First-principles data

r2SCAN predicts that the (101) surface of NdZnAsO (P4/nmm) (ending in Nd over ZnO) has a specific surface energy of 0.92 J/m^2. r2SCAN gives the (001) Mg7Ba6F26 surface (Immm) (outermost layer Mg, subsurface 4 F and 3 Ba) a change in distance of the outermost Mg atoms from the slab midplane on relaxation of -0.24 Å. r2SCAN+rVV10 with HSE06 band edges gives the point defect Li_Mg in Bi3Mg3La (R-3) (Δμ at the growth limit of lowest defect ΔH_f) a formation energy with the Fermi level at midgap of 0.28 eV. HSE06 gives the point defect N_O in GaInO3 (R-3) (remark: further charges may be stable) a (0/-) charge transition level above the VBM of 2.16 eV and a (0/-) charge transition level below the CBM of 1.26 eV. r2SCAN predicts that the (001) surface of perovskite SrIrO3 (Pnma) (ending in half a plane of Sr2Ir2 over O) has a change in distance of the outermost Ir atoms from the slab midplane on relaxation of -0.46 Å and a change in distance of the outermost Sr atoms from the slab midplane on relaxation of -0.07 Å. HSE06 predicts that the (010) surface of epsilon-Bi2O3 (Pccn) (ending in O over Bi, from the bulk band edges) has an ionisation energy of 7.17 eV. r2SCAN+rVV10 predicts that the (11-20) InCdSbS surface (R3m) (outermost layer InCdSbS, subsurface InCdSbS) has a change in distance of the outermost Cd atoms from the slab midplane on relaxation of -0.73 Å, a change in distance of the outermost In atoms from the slab midplane on relaxation of -0.41 Å, a change in distance of the outermost Sb atoms from the slab midplane on relaxation of 0.54 Å and a change in distance of the outermost S atoms from the slab midplane on relaxation of -0.32 Å. HSE06 predicts that the (31-1) MoLaBa2O6 surface (C2/m) (outermost layer O, subsurface O and O, from the bulk band edges) has an electron affinity χ of 2.57 eV. r2SCAN+rVV10 predicts that AlInTl2S4 (Pmn2_1) has a minimum aluminum–sulfur bond distance d_min of 2.24 Å, a minimum indium–sulfur bond distance d_min of 2.45 Å and a minimum thallium–sulfur bond distance d_min of 2.89 Å. r2SCAN predicts that the (10-11) Mn2Tm surface (P6_3/mmc) (outermost layer Tm, subsurface Tm and 2 Mn) has a work function of 2.75 eV. r2SCAN predicts that a nearest-neighbor F_i–C_Ge pair in Ge-I has an E_b (C_Ge^{×} + F_i^{•} -> (C_Ge–F_i)^{•}, > 0 is attractive) of 0.41 eV and an E_b (C_Ge^{×} + F_i′ -> (C_Ge–F_i)′, > 0 is attractive) of 0.15 eV. r2SCAN predicts that the (110) GaRuSc surface (Imma) (outermost layer a half-occupied layer of RuGa, subsurface Sc) has a work function of 3.93 eV. r2SCAN predicts that the O–vacancy pair moving on the C sublattice in SiC (F-43m) (3C, q = +2) has a ΔE_m for 3D migration of 5.03 eV and a maximum E_saddle among steps that move the dopant of 2.39 eV. HSE06 gives the (100) InYBa2Se5 surface (Cmc2_1) (outermost layer a half-occupied layer of InYBa2Se5, subsurface InYBa2Se5, from the bulk band edges) an ionisation energy of 5.29 eV. r2SCAN with HSE06 band edges predicts that the point defect Pr_Li in PrLiO2 (P2_1/c) (remark: further charges may be stable) has a zero-phonon line (ZPL) for hole capture at q = +1 of 4.02 eV, a Franck–Condon shift for hole capture at charge +1 of 0.88 eV, a mean phonon energy E_ph for capture of a hole by the +1 charge state of 50 meV, a lower bound on the HR factor for hole capture at charge +1 of 17.7, a classical energy barrier for hole capture by multiphonon emission at charge +1 of 2.79 eV and an emission peak energy for radiative hole capture in charge state +1 of 3.14 eV. r2SCAN+rVV10 gives Th2H2SeS2 (R-3m) an E_exfol of 17.3 meV Å⁻², an E_exf per atom of 35 meV atom⁻¹ and an ionization potential of the 2D sheet of 7.52 eV.